Calculated properties

With transition-state theory on r²SCAN+rVV10, we obtain for the etch step CH3F(g) → CH3 (on 1 O) + F (on 1 Hf), with the surface's O-Hf formed, and Hf-O parted (CH3F breaking its C-F bond) on clean amorphous HfO2 surface (periodic surface cell, 1.19 nm² in area) (remark: not checked against measurements; one patch of a glass that a learned potential made) a log10 of the rate of crossing the barrier in s⁻¹ (from the gas at 1 Torr, per free site, 250 °C) of 1.5, a log10 of the rate of crossing the barrier in s⁻¹ (from the gas at 1 Torr, per free site, 600 °C) of 1.7, a log10 of the rate constant of crossing the barrier in s⁻¹ (from the adsorbed state, 25 °C) of -4.6, a log10 of the rate constant of crossing the barrier in s⁻¹ (from the adsorbed state, 250 °C) of 2.6 and a log10 of the rate constant of crossing the barrier in s⁻¹ (from the adsorbed state, 600 °C) of 6.5.

Calculations on a regular Al-O bond near the interface of orthorhombic HfO2(100) on amorphous Al2O3 (1.1 Å into the amorphous Al2O3 from interface 1, total charge 0, reaction: Al-O + H2 → Al-H + H-O) with DFT-r2SCAN (remark: one path at one site in one model; may include a change elsewhere in the stack; not checked against measurements) yield a forward barrier of 0.66 eV, a reverse barrier of 0.43 eV and a reaction energy (final less initial state) of 0.23 eV.

With r²SCAN on r²SCAN+rVV10 geometries, we obtain for a C atom (bonded to 2 C and O) of intact adsorbed phenol on clean Si(100)-p(2×2) surface with asymmetric dimers (adsorbed at an areal density of 0.85/nm²) a Bader charge of C (ground state) of 0.54 e.

With binary-encounter-Bethe (BEB) theory on Hartree-Fock orbitals with an ωB97M-V threshold, we obtain for gaseous Fe(CO)3(PF3) (name: tricarbonyl(trifluorophosphine)iron) (remark: not checked against measurements; its ionization threshold is unsure; a ground state's spin is unsure) a peak total electron-impact ionization cross section of 15.3 Å² and an electron energy at the peak of the ionization cross section of 108 eV.

Calculations on a shorted capacitor of polar (Pca21) Hf0.5Zr0.5O2 (001) between O-ended RuO2(100) electrodes (8 cation planes thick, ordered alloy, rutile RuO2 strained to fit the film, abrupt single-domain model, polarization counted from cubic fluorite, with 1/2 H added for each outermost cation at its top interface, polarized away from the top interface) with TASK on r²SCAN+rVV10 geometries (remark: not checked against measurements; sensitive to spin; sensitive to spin in the reference capacitor; the reference film became distorted at an interface) yield a shift of the top interface's electron barrier from the stoichiometric interface's of -0.66 eV.

Calculations on the reaction Ir(hfac)(CO)2* → Ir(hfac)(CO)* + CO* on Ir(211) precovered with 7.7 CO per nm² (1.82 nm² cell, hfac: hexafluoroacetylacetonate) with harmonic transition-state theory on optB88-vdW//rev-vdW-DF2 (remark: the same calculation in rev-vdW-DF2 missed its lab check on clean surfaces' barriers; may be too fast, as any rise to the separated fragments isn't counted) yield a log10 of the reaction probability per collision from the gas (300 °C, if the layer doesn't block it) of 0.0.

With r²SCAN on HSE06 geometries, we obtain for N_O–Va_In in bixbyite In2O3 [Ia-3, #206] (charge +1, spin 1/2, on the In site with 6 O at a mean 2.19 Å, about C1 symmetry, nucleus: In with 5 O at 2.09 to 2.24 Å, 3.45 Å from the atom with the most spin) (remark: this charge is never the stable one; the isotropic part lacks core polarization) an isotropic ¹¹⁵In hyperfine coupling a of 11.4 MHz and an axial ¹¹⁵In hyperfine coupling b (A∥ = a + 2b) of 0.98 MHz.

With HSE06 on r²SCAN+rVV10 geometries, we obtain for wurtzite ZnO with 8.33% Na and 8.33% Sc on the cation sublattice (0 GPa, one Zn40Na4Sc4O48 quasirandom supercell, spatially uniform +P to −P switching through P6_3/mmc) (remark: not checked against measurements) a switching barrier of 71.0 meV per formula unit.

With LAK ΔSCF on r²SCAN geometries, we obtain for an O atom (neighbours Ga at 1.79 Å (which has 4 O), Ga at 1.88 Å (5 O), Ga at 2.21 Å (5 O); 3.57 Å from the defect) at an O vacancy (charge +2; the missing O was bonded to 1 In, 2 Ga and 1 Zn; nearest metals In at 2.4 Å, Ga at 2.5 Å, Zn at 2.7 Å, Ga at 2.8 Å and Zn at 3.2 Å) in a-In–Ga–Zn–O with cation ratio In:Ga:Zn = 1:4:1 (remark: not checked against measurements; a learned potential made the glass; includes a lasting rearrangement of the glass; without the cell's charged background, about 0.2 eV higher per unit of positive charge) a core-level O 1s binding-energy shift (relative to its element's mean in the defect-free film) of -0.43 eV.

With rev-vdW-DF2, we obtain for Cu substituting for Mo at the coincidence interface of tetragonal MoSi2(110) with two sheets of graphene (one solute atom per 0.71 nm², matched at 4:13 surface cells, rotated by 13.9°, graphene strained by 2.1% and 1.8%) (remark: the same calculation in r2SCAN missed its lab check; an idealized interface, with no sites tried inside the graphene) a Rice-Wang change in the work of separation per solute atom (negative if embrittling) (solute on the MoSi2 fracture surface) of -0.16 eV.

With PBE0-D3(BJ)//ωB97X-D3(BJ), we obtain for the product complex for the gas-phase ligand-exchange reaction SiHCl3 + Ga(CH3)3 → SiHCl2CH3 + Ga(CH3)2Cl (multiplicity: singlet) (remark: not checked against measurements) an enthalpy at 298 K relative to the separated reactants of -102.5 kJ/mol.

With r²SCAN molecular dynamics, we obtain for one impact of a neutral 35 eV Ar atom on bare amorphous Al2O3 (normally incident, offset 0.1 Å from the centre of the widest interatomic gap at the top, straight-line path 0.60 Å from the O 1.6 Å below the top and 1.78 Å from the Al 1.7 Å below the top, Ts = 0 K, depth positive into the host from its highest atom, negative above) (remark: one trajectory, not a mean; a learned potential made the glass) a kinetic energy of the slab (at 279.1 fs) of 9.54 eV.

Calculations on TiO2 [P42/mnm] (rutile-type structure, in shear on (001) along [010], other stresses relaxed) with DFT-PBEsol (remark: past the first instability in r2SCAN) yield a true shear stress (at 3.5% shear strain) of 4.19 GPa, a true shear stress (at 7% shear strain) of 8.37 GPa, a true shear stress (at 10.5% shear strain) of 12.5 GPa, a true shear stress (at 14% shear strain) of 16.5 GPa, a true shear stress (at 17.5% shear strain) of 20.3 GPa and a true shear stress (at 21% shear strain) of 24.1 GPa.

With PBEsol on HSE06 geometries, we obtain for N on O's site next to a vacancy of O in ZrSiO4 [I41/amd] (charge +2, spin 1/2, about Cs symmetry, nucleus: N with 1 Si at 1.77 Å and 2 Zr at 2.23 to 2.28 Å, part of the defect and with the most spin) an isotropic ¹⁴N hyperfine coupling a of 19.0 MHz, an axial ¹⁴N hyperfine coupling b (A∥ = a + 2b) of 35.5 MHz, a quadrupole coupling eQVzz/h of ¹⁴N of 4.82 MHz and a net spin on the atom (in its Voronoi cell) of 0.793 electrons.

Calculations on a Ga atom (with a share of the trapped electrons; neighbours O at 1.87, 1.89 and 1.91 Å; nearest metal Ga at 2.42 Å; 1.74 Å from the defect) at an O vacancy holding one H (charge -1; as H on metal; the missing O was bonded to 3 Ga; nearest metals Ga at 1.5 Å, Ga at 1.7 Å, Ga at 2.1 Å, Zn at 3.6 Å and Ga at 3.6 Å) in amorphous gallium zinc oxide with an atomic Ga:Zn ratio of 2:1 with DFT-r2SCAN (remark: such values missed their lab check; a learned potential made the glass; metals trap two of the electrons) yield a quadrupole coupling C_Q of ⁷¹Ga of -18.0 MHz and a field-gradient asymmetry η of 0.43.

With r²SCAN+rVV10, we obtain for a surface Al atom (bonded to 3 N and F; 1.8 Å below the adsorbate-free surface's top heavy atom; one of 2 alike) beside intact adsorbed H2S on AlN (0001) face with adsorbed fluorine (F/top-layer Al atomic ratio = 0.75) (adsorbed at an areal density of 1.00/nm²) (remark: the slab has an unscreened polarization field; a bond of the surface opens) a shortest bond length Al-N of 1.87 Å, a longest bond length Al-N of 1.92 Å and a bond length Al-F of 1.92 Å.